RPBE gives In adatom at a close-packed Pt(100) step (remark: the same calculation in r2SCAN+rVV10 missed its lab check on barriers) a hopping barrier on the upper terrace of 0.433 eV, a hopping barrier along the step's foot of 0.326 eV, a barrier for descending the step by a hop, from its upper edge of 0.468 eV, a Ehrlich-Schwoebel barrier by a hop (descent saddle less terrace saddle) of 0.114 eV, a barrier for descending the step by exchange, from its upper edge of 0.797 eV and a Ehrlich-Schwoebel barrier by exchange (descent saddle less terrace saddle) of 0.443 eV. PBEsol on rescaled r2SCAN geometries gives a free-standing [100] NW (diameter 0.57 nm) of osmium monosilicide (Pm-3m) (wire stoichiometry Os₃Si₃, 6 atoms in the 1D unit cell) (remark: this method missed its lab check on elements' work functions) a work function of 4.52 eV. rev-vdW-DF2 predicts that an adatom of Al on free-standing monolayer SnO (remark: the same atoms are lower as another defect; depends on the cell's size; not checked against measurements) has a binding energy of the free neutral atom to the sheet (positive if bound) of 2.31 eV. r2SCAN on HSE06 geometries predicts that Cd on the Al site in wurtzite aluminum nitride (charge +1, spin 1, about C1 symmetry, nucleus: N with 3 Al at 1.89 to 1.92 Å and 1 Cd at 2.20 Å, with the most spin, mean of 2 alike) has a quadrupole coupling eQVzz/h of ¹⁴N of 4.48 MHz and a net spin on the atom (in its Voronoi cell) of 0.486 electrons.